Simulation summary

compound & symmetry & case & theory & remark & result \\
\hline
amorphous Al$_{2}$O$_{3}$ film on amorphous SiO$_{2}$ & - & O atom (bonded to 1 Si at 1.61 Å and 1 Al at 1.72 Å with an angle of 124°; 0.2 Å into the amorphous SiO2 from the interface) in a stack & HSE06 ΔSCF & atoms' shifts narrowly missed their lab check; one small model of the interface; includes this model's interface dipole & oxygen 1s binding energy minus its average over the interior of the amorphous Al$_{2}$O$_{3}$ layer 0.06 eV \\
Ru(0001) with one hcp-bound O atom per four top-layer Ru atoms (2×2 periodicity) & - & O atom (in C7H5O2Ru; bonded to C, and to Ru of the surface; one of 2 alike) of reacted RuCpEt(CO)2 (split into C7H5O2Ru (on Ru) and C2H5 (on Ru)), surface concentration Γ = 0.99 nm⁻² & RPBE ΔSCF on r2SCAN+rVV10 geometries & not checked against measurements; other products may be lower & core-level O 1s binding-energy shift (relative to O bonded to C in gaseous RuCpEt(CO)2, after adding the adsorbate-free surface's work function) -2.47 eV \\
amorphous SiO$_{2}$ film on amorphous InGaZnO$_{4}$ & - & O atom (bonded to 2 Si at 1.67 to 1.68 Å and 1 In at 2.34 Å; 5.4 Å from the defect's centre; 2.9 Å into the amorphous SiO2 from the interface) at an O vacancy (charge +2; 1.3 Å into the amorphous InGaZnO4 from the interface) in a stack & PBEsol ΔSCF on HSE06 geometries & atoms' shifts narrowly missed their lab check; one small model of the interface; includes a wider rearrangement of the stack; atoms move off their sites; not converged with the cell's size & E$_{B}$(O 1s, with defect) − E$_{B}$(O 1s, same atom without defect) 1.52 eV; initial-state O 1s binding energy shift relative to the same atom in the defect-free structure 1.98 eV \\
amorphous InGaZnO4 (cooled at 270 K/ps) & - & O atom (neighbours Ga at 1.93 Å (which has 4 O), Ga at 2.00 Å (6 O), In at 2.23 Å (5 O), In at 2.55 Å (5 O); 2.48 Å from the defect) at an O vacancy (charge 0; the missing O was bonded to 1 In, 1 Ga and 2 Zn; nearest metals Zn at 1.8 Å, Ga at 1.9 Å, In at 2.0 Å, Zn at 2.5 Å and Zn at 3.7 Å) & HSE06 ΔSCF on r2SCAN geometries & not checked against measurements; a learned potential made the glass & O 1s core-level shift (CLS) from the mean O binding energy in the pristine film -0.53 eV \\
bixbyite In$_{2}$O$_{3}$ & Ia-3, #206 & In vacancy paired with an O vacancy (VIn–VO), charge -1, on the In site with 6 O at 2.13 to 2.23 Å, atom: O with 3 In at 2.05 to 2.10 Å, 2.5 Å from the defect & HSE06 ΔSCF on r2SCAN geometries & such values missed their lab check & E$_{B}$(O 1s) − E$_{B}$(O 1s, perfect crystal) -1.29 eV \\
bare Rh(111) & - & O atom (bonded to 3 Rh of the surface) of reacted RuO4 (split into O3Ru (on Rh) and O (on Rh)), coverage 1.01 per nm² & r2SCAN ΔSCF on r2SCAN+rVV10 geometries & not checked against measurements; other products may be lower & O 1s core-level shift (CLS) from O bound to Ru in gas-phase RuO$_{4}$ after conversion to the vacuum scale by adding the adsorbate-free surface's work function -4.35 eV; initial-state component of the O 1s binding energy shift with respect to O bound to Ru in gaseous RuO$_{4}$, vacuum-referenced by adding the adsorbate-free surface's work function -0.70 eV; O 1s core-level shift minus its initial-state part, both relative to O bonded to Ru in gas-phase RuO$_{4}$ and with the adsorbate-free surface work function added -3.65 eV \\
CoSi$_{2}$(111) (bare, Si-Co-Si termination) & - & O atom (bonded to S) of intact adsorbed SOCl2, surface concentration Γ = 0.91 nm⁻² & RPBE ΔSCF on r2SCAN+rVV10 geometries & not checked against measurements; at best metastable, as a reacted form is lower & O 1s core-level shift (CLS) from O bound to S in gas-phase SOCl$_{2}$ after conversion to the vacuum scale by adding the adsorbate-free surface's work function -3.33 eV \\
α-cristobalite SiO$_{2}$(101) slab with single (Q3) silanols at a coverage of 4.9 nm⁻² & - & O atom (in C2H6AlO3; bonded to H and O; donating an H bond to O) of the adsorbed product of the step O-AlMe2* + O3 → O-AlMe(CH2-OOOH)* (earlier: AlMe3 monomer binds at O-H and loses Me as CH4), surface concentration Γ = 0.61 nm⁻² & r2SCAN ΔSCF on r2SCAN+rVV10 geometries & not checked against measurements; the product may have lower forms; less sure, as electrons probably drifted into a level that the hole pulls down & O 1s binding energy shift relative to O bonded to O in gas-phase O$_{3}$ -2.76 eV; core-hole screening component of the O 1s XPS shift relative to O-bonded O in gaseous O$_{3}$ -1.45 eV \\
Si(111)–SiO$_{2}$ interface & - & O atom (bonded to 2 Si at 1.63 to 1.67 Å with an angle of 138°; 3.7 Å from the defect's centre; 0.8 Å into the amorphous SiO2 from the interface) at a Si dangling bond (backed by three Si, a centre of the Pb family) (charge -1; 0.4 Å into the Si from the interface) in a stack & HSE06 ΔSCF & atoms' shifts narrowly missed their lab check; one small model of the interface & E$_{B}$ − ⟨E$_{B}$⟩ for O 1s (average taken inside the amorphous SiO$_{2}$ without the defect) -1.51 eV \\
a-InZnO (In:Zn = 1:3) & - & O atom (of a hydroxyl; neighbours Zn at 2.04 Å (which has 5 O), Zn at 2.10 Å (4 O), In at 2.32 Å (6 O); H at 0.970 Å; 0.97 Å from the defect) at interstitial H (charge +1; as a hydroxyl; nearest metals Zn at 2.4 Å, Zn at 2.4 Å, Zn at 2.4 Å, In at 2.5 Å and In at 2.7 Å) & LAK ΔSCF on r2SCAN geometries & a learned potential made the glass; without the cell's charged background, about 0.2 eV higher per unit of positive charge & O 1s core-level shift (CLS) from the mean O binding energy in the pristine film 1.62 eV \\
bare AlN(10-10) surface & - & O atom (bonded to Mo, and to Al of the surface) of intact adsorbed MoO2Cl2, surface concentration Γ = 1.08 nm⁻² & HSE06 ΔSCF on r2SCAN+rVV10 geometries & not checked against measurements; partly dissociated, with a bond stretched by over 18%; at best metastable, as a reacted form is lower; less sure, as electrons probably drifted into a level that the hole pulls down & O 1s core-electron binding energy shift (ΔCEBE) relative to O bound to Mo in an isolated MoO$_{2}$Cl$_{2}$ molecule -2.19 eV \\
amorphous In-Ga-Zn-O (In:Ga:Zn = 2:2:1) & - & O atom (neighbours Ga at 1.87 Å (which has 4 O), Ga at 1.87 Å (5 O), Ga at 1.90 Å (5 O)), quenched structure 2, no defects & r2SCAN ΔSCF & not checked against measurements; a learned potential made the glass & O 1s core-level shift (CLS) from the mean O binding energy in the pristine film 0.91 eV \\
amorphous In-Ga-Zn oxide (In:Ga:Zn = 1:1:2) & - & O atom (neighbours Zn at 1.96 Å (which has 4 O), In at 2.05 Å (4 O), In at 2.14 Å (5 O); 2.45 Å from the defect) at an O vacancy (charge +2; the missing O was bonded to 2 In and 1 Ga; nearest metals In at 2.2 Å, Ga at 2.5 Å, In at 2.5 Å, Zn at 3.4 Å and In at 3.9 Å) & HSE06 ΔSCF on r2SCAN geometries & not checked against measurements; a learned potential made the glass; includes a lasting rearrangement of the glass; without the cell's charged background, about 0.2 eV higher per unit of positive charge & O 1s core-level shift (CLS) from the mean O binding energy in the pristine film -0.50 eV \\
amorphous Al$_{2}$O$_{3}$ film on amorphous InGaZnO$_{4}$ & - & O atom (bonded to 3 Al at 1.73 to 1.93 Å; 2.2 Å from the defect's centre; 2.3 Å into the amorphous Al2O3 from the interface) at an O vacancy (charge +2; 0.4 Å into the amorphous Al2O3 from the interface) in a stack & r2SCAN ΔSCF on HSE06 geometries & atoms' shifts narrowly missed their lab check; one small model of the interface; includes a wider rearrangement of the stack; atoms move off their sites & E$_{B}$(O 1s, with defect) − E$_{B}$(O 1s, same atom without defect) 0.82 eV \\
SiO$_{2}$/4H-SiC (polar faces) & - & O atom (bonded to 2 Si at 1.61 to 1.62 Å with an angle of 165°; 2.9 Å from the defect's centre; 2.5 Å into the amorphous SiO2 from the interface at the Si face (0001) of 4H-SiC) at a Si dangling bond (backed by three C) with added F (charge 0; 0.1 Å into the 4H-SiC from the interface at the Si face (0001) of 4H-SiC) in a stack & HSE06 ΔSCF & atoms' shifts narrowly missed their lab check; one small model of the interface & E$_{B}$(O 1s, with defect) − E$_{B}$(O 1s, same atom without defect) -0.18 eV \\
a-SiO$_{2}$ on (010)-oriented β-Ga$_{2}$O$_{3}$ & - & O atom (bonded to 1 Si at 1.65 Å and 2 Ga at 1.93 to 1.99 Å; 0.8 Å into the β-Ga2O3 from the interface) in a stack & r2SCAN ΔSCF on HSE06 geometries & atoms' shifts narrowly missed their lab check; one small model of the interface & O 1s core-level shift relative to the mean binding energy inside the β-Ga$_{2}$O$_{3}$ 1.42 eV \\
anatase TiO$_{2}$ & - & substitutional F on the O site paired with substitutional Y on the Ti site (FO–YTi), charge 0, atom: O with 2 Ti at 1.91 to 1.92 Å and 1 Y at 2.23 Å, 2.2 Å from the defect & r2SCAN ΔSCF & such values missed their lab check & E$_{B}$(O 1s) − E$_{B}$(O 1s, perfect crystal) -0.26 eV; O 1s initial-state CLS vs. defect-free bulk -0.31 eV; core-hole screening component of the oxygen 1s XPS chemical shift vs. the defect-free crystal 0.05 eV \\
amorphous In-Ga-Zn-O (In:Ga:Zn = 4:1:1) & - & O atom (of a hydroxyl; neighbours In at 2.18 Å (which has 6 O), In at 2.21 Å (6 O); H at 0.980 Å; 0.98 Å from the defect) at interstitial H (charge -1; as a hydroxyl; nearest metals In at 2.3 Å, Zn at 2.4 Å, In at 2.6 Å, In at 2.7 Å and In at 3.4 Å) & HSE06 ΔSCF on r2SCAN geometries & a learned potential made the glass; it may ionize in a larger cell; metals trap two of the electrons, and in HSE06 such forms are almost never as stable as charge +1; includes a lasting rearrangement of the glass; without the cell's charged background, about 0.2 eV higher per unit of positive charge & O 1s core-level shift (CLS) from the mean O binding energy in the pristine film 0.86 eV \\
MIM structure with a monoclinic ZrO$_{2}$(010) dielectric, TiN(001) electrodes and 5.5 × 10¹⁴ cm⁻² of excess O & - & O atom (bonded to 3 Zr at 2.08 to 2.16 Å; 4.2 Å into the monoclinic ZrO2(010) from the electrode's outer plane) in a stack & LAK ΔSCF on r2SCAN geometries & atoms' shifts narrowly missed their lab check; one small model of the interface; the shift's zero is unsure by a few tenths of an eV & O 1s XPS chemical shift referenced to the average binding energy of sites 3 to 5.5 Å from the metal in monoclinic ZrO$_{2}$(010) -0.31 eV \\
Si(001)–HfSiO$_{4}$ interface & - & O atom (bonded to 2 Si at 1.64 Å with an angle of 143°; 4.1 Å from the defect's centre; 0.1 Å into the Si from the interface) at a Si dangling bond (backed by three Si) (charge -1; 0.2 Å into the Si from the interface) in a stack & HSE06 ΔSCF & atoms' shifts narrowly missed their lab check; one small model of the interface & E$_{B}$(O 1s, with defect) − E$_{B}$(O 1s, same atom without defect) -0.37 eV \\
amorphous HfO$_{2}$ layer between (001)-oriented TaN electrodes & - & O atom (bonded to 4 Hf at 2.14 to 2.81 Å and 1 Ta at 2.16 Å; 2.0 Å into the amorphous HfO2 from the electrode's outer plane) in a stack & PBEsol ΔSCF on r2SCAN geometries & atoms' shifts narrowly missed their lab check; one small model of the interface; the shift's zero is unsure by a few tenths of an eV & ΔE$_{B}$(O 1s) relative to the a-HfO$_{2}$ average taken 3–5.5 Å from the metal electrode -0.31 eV; O 1s BE shift excluding final-state screening, referenced to the mean line of the amorphous HfO$_{2}$ region 3 to 5.5 Å from the metal 0.11 eV; O 1s final-state shift vs. the mean BE in a-HfO$_{2}$ at 3–5.5 Å from the metal -0.42 eV \\
monoclinic HfO$_{2}$(-111) hydroxylated to 2.3 bridged and 2.3 terminal OH groups/nm² & - & O atom (in HMoO3; bonded to Mo, and to Hf of the surface; one of 2 alike) of the adsorbed product of the step O-MoO2Cl* + H2O → O-MoO2(OH)* + HCl (earlier: MoO2Cl2 binds at O-H and loses Cl as HCl), surface concentration Γ = 0.76 nm⁻² & r2SCAN ΔSCF on r2SCAN+rVV10 geometries & not checked against measurements; the product may have lower forms & O 1s core-electron binding energy shift (ΔCEBE) relative to O bound to Mo in an isolated MoO$_{2}$Cl$_{2}$ molecule -2.51 eV; ΔBE_initial(O 1s) vs. O bonded to Mo in MoO$_{2}$Cl$_{2}$(g) -1.16 eV; final-state contribution to the O 1s core-level shift relative to O bonded to Mo in gas-phase MoO$_{2}$Cl$_{2}$ -1.35 eV \\
amorphous In-Ga-Zn oxide (In:Ga:Zn = 4:2:3) & - & O atom (neighbours Ga at 1.88 Å (which has 4 O), Zn at 1.97 Å (4 O), Zn at 2.08 Å (4 O), In at 2.18 Å (6 O)), defect-free, quenched sample 5 & r2SCAN ΔSCF & not checked against measurements; a learned potential made the glass & O 1s core-level shift (CLS) from the mean O binding energy in the pristine film 0.37 eV \\
SiO$_{2}$ on Si$_{0.5}$Ge$_{0.5}$(001) biaxially strained to the Si lattice constant & - & O atom (bonded to 1 H at 1.05 Å and 2 Si at 1.72 to 1.73 Å; bonded to the added H; 4.2 Å into the amorphous SiO2 from the interface) at interstitial H (charge +1; 4.8 Å into the amorphous SiO2 from the interface) in a stack & PBEsol ΔSCF on HSE06 geometries & atoms' shifts narrowly missed their lab check; one small model of the interface; the alloy is an ordered stand-in & E$_{B}$ − ⟨E$_{B}$⟩ for O 1s (average taken inside the amorphous SiO$_{2}$ without the defect) 2.67 eV; O 1s ΔBE (initial-state part, ref. mean BE inside a-SiO$_{2}$ without the defect) 2.83 eV; core-hole screening part of the oxygen 1s XPS peak shift from the mean position inside the defect-free amorphous SiO$_{2}$ layer -0.16 eV \\
a-InZnO (In:Zn = 2:1) & - & O atom (neighbours Zn at 1.93 Å (which has 4 O), Zn at 1.96 Å (5 O), In at 2.01 Å (5 O), Zn at 2.07 Å (5 O)), quenched structure 2, no defects & LAK ΔSCF on r2SCAN geometries & not checked against measurements; a learned potential made the glass & O 1s core-level shift (CLS) from the mean O binding energy in the pristine film -0.12 eV \\
TiN(001)–amorphous Al$_{2}$O$_{3}$–TiN(001) junction with O added at an areal density of 5.2 nm⁻² & - & O atom (bonded to 1 H at 1.00 Å and 3 Al at 1.91 to 2.09 Å; bonded to the added H; 3.5 Å into the amorphous Al2O3 from the electrode's outer plane) at interstitial H (2.5 Å into the amorphous Al2O3 from the electrode's outer plane) in a stack & r2SCAN ΔSCF & atoms' shifts narrowly missed their lab check; one small model of the interface; the stack has a lower, rebuilt form & E$_{B}$(O 1s, with defect) − E$_{B}$(O 1s, same atom without defect) 2.29 eV \\
clean Mo(110) surface & - & O atom (bonded to C, and to 2 Mo of the surface; one of 2 alike) of intact adsorbed Mo(CO)6, surface concentration Γ = 0.89 nm⁻² & r2SCAN ΔSCF on r2SCAN+rVV10 geometries & not checked against measurements; partly dissociated, with a bond stretched by over 18% & O 1s XPS chemical shift (work function of the adsorbate-free surface added) from O bound to C in gas-phase molybdenum hexacarbonyl -4.00 eV; initial-state part of the O 1s shift (relative to O bonded to C in gaseous hexacarbonylmolybdenum, after adding the adsorbate-free surface's work function) -0.94 eV; final-state (screening) part of the O 1s shift (relative to O bonded to C in gaseous hexacarbonylmolybdenum, after adding the adsorbate-free surface's work function) -3.06 eV \\
TiSi$_{2}$(001) (Strukturbericht C54, clean surface) & - & O atom (bonded to C, and to Ti of the surface) of intact adsorbed CoCp(CO)2, surface concentration Γ = 0.64 nm⁻² & PBEsol ΔSCF on r2SCAN+rVV10 geometries & not checked against measurements; the thin slab distorts; the surface is metastable, as it has a lower form; at best metastable, as a reacted form is lower; a bond of the surface opens & core-level O 1s binding-energy shift (relative to O bonded to C in gaseous CoCp(CO)2, after adding the adsorbate-free surface's work function) -3.56 eV \\
a-InZnO (In:Zn = 5:1) & - & O atom (of a hydroxyl; neighbours Zn at 2.04 Å (which has 4 O), In at 2.20 Å (6 O), Zn at 2.25 Å (4 O); H at 0.965 Å; 0.97 Å from the defect) at interstitial H (charge +1; as a hydroxyl; nearest metals Zn at 2.6 Å, In at 2.7 Å, Zn at 2.8 Å, In at 2.9 Å and In at 3.2 Å) & r2SCAN ΔSCF & a learned potential made the glass; without the cell's charged background, about 0.2 eV higher per unit of positive charge & O 1s core-level shift (CLS) from the mean O binding energy in the pristine film 2.24 eV \\
a-InGaO (In:Ga = 3:1) & - & O atom (neighbours Ga at 1.88 Å (which has 5 O), In at 2.13 Å (4 O), In at 2.15 Å (7 O); 3.18 Å from the defect) at interstitial H (charge -1; as H on metal; nearest metals In at 1.8 Å, In at 2.0 Å, Ga at 3.3 Å, Ga at 3.4 Å and Ga at 3.5 Å) & HSE06 ΔSCF on r2SCAN geometries & not checked against measurements; a learned potential made the glass; usually not the lowest form at this charge; includes a lasting rearrangement of the glass; without the cell's charged background, about 0.2 eV higher per unit of positive charge & O 1s core-level shift (CLS) from the mean O binding energy in the pristine film -0.52 eV \\
amorphous In-Ga-Zn-O (In:Ga:Zn = 3:1:1) & - & O atom (of a hydroxyl; neighbours In at 2.27 Å (which has 6 O), In at 2.28 Å (6 O), In at 2.62 Å (6 O); H at 0.972 Å; 0.97 Å from the defect) at interstitial H (charge +1; as a hydroxyl; nearest metals In at 2.6 Å, In at 2.6 Å, In at 3.0 Å, Ga at 3.2 Å and In at 3.8 Å) & HSE06 ΔSCF on r2SCAN geometries & a learned potential made the glass; without the cell's charged background, about 0.2 eV higher per unit of positive charge & O 1s core-level shift (CLS) from the mean O binding energy in the pristine film 1.75 eV \\
layer of (001)-oriented m-HfO$_{2}$ with an amorphous SiO$_{2}$ underlayer & - & O atom (bonded to 1 Si at 1.66 Å and 2 Hf at 2.18 to 2.26 Å; 2.1 Å from the defect's centre; 0.1 Å into the amorphous SiO2 from the interface) at an O vacancy (charge +2; 0.5 Å into the monoclinic HfO2 from the interface) in a stack & PBEsol ΔSCF on HSE06 geometries & atoms' shifts narrowly missed their lab check; one small model of the interface; atoms move off their sites; includes this model's interface dipole & O 1s BE shift vs. the mean BE inside defect-free m-HfO$_{2}$ 1.75 eV; O 1s ΔBE, initial-state part (ref. mean line inside defect-free m-HfO$_{2}$) 1.12 eV; O 1s ΔBE, final-state part (ref. mean line inside defect-free m-HfO$_{2}$) 0.63 eV \\